SiGe7 (P-43m) was studied in SevenNet-l3i5 (machine-learned potential), where its cell volume per atom equals 23.3 A^3/atom.
LiCaN (Pnma) was studied in DFT-PBEsol, where its lowest zone-center optical phonon frequency (negative if imaginary) equals 128.7 cm^-1, its average ε$_∞$ equals 5.917 and its n$_∞$ (orientational average) equals 2.433.